Calculated properties

Formula, Symmetry, System, Theory, Result
Ta2Ti4C4As3, "P-6m2, No. 187", -, DFT (r2SCAN), net magnetic moment μ 0.0 μ_B/atom
YAsS, Cmce, (001) surface, DFT (r2SCAN), surface energy per unit area 0.6 J/m^2
Hf11NiO24, "P-1, No. 2", -, DFT (r2SCAN), K0 219 GPa
InLu2Si2, "P4/mbm, No. 127", compare: mixture, DFT (PBEsol), GGA-PBEsol atomic volume 19.66 Å^3/atom; E_f (PBEsol) -0.661 eV/atom